Computed values

Task: estimate the r2SCAN+rVV10 result for the reaction I* + H* → HI(g) (recombinative desorption) at two bonded surface atoms (Ge-I and Sn-H) on H-covered Ge(110) surface, apart from the reacting sites (1.36 nm² simulation cell).
Answer: I-H distance at the transition state (a bond that the reaction forms) 1.71 Å, Sn-H distance at the transition state (a bond that the reaction breaks) 2.45 Å, Ge-I distance at the transition state (a bond that the reaction breaks) 2.96 Å and lower bound on the transition state's imaginary frequency 73 cm-1